Simulation summary

formula  space group  system  method  average outward breathing displacement of the defect's nearest neighbours [Å]  maximum host-atom displacement [Å]
UCu2Si2  P4/nmm  neutral Cu vacancy (4-fold site), 30-atom cell  DFT-PBEsol  -0.144  0.144